compound & case & theory & remark & ionization potential [eV] \\
\hline
ZrTeHI & Se substituting for Te in a sheet, 1 in 9 & r²SCAN & doubtful & 4.59 \\